Simulation summary

Crystal	Space group	Case	Functional	Remark	Result
monoclinic AlGaO3	-	-	r²SCAN	doubtful: it includes the strain energy of another functional's geometry	formation energy from the elements -2.65 eV/atom
Ag3Zn	Pm-3m, #221	(111) surface, 11.5 Å slab	GGA-PBEsol	-	surface energy γ 1.01 J m⁻²
Al2InN4Sc	Pm, #6	-	r²SCAN	doubtful	hole effective mass mh* harmonically averaged over directions 1.364 m_0
SeTeTi	P3m1, #156	-	LDA	-	DOS within ~0.2 eV of EF 0.433 states/eV per atom; mean Fermi velocity ⟨vF⟩ 3.859 10⁵ m/s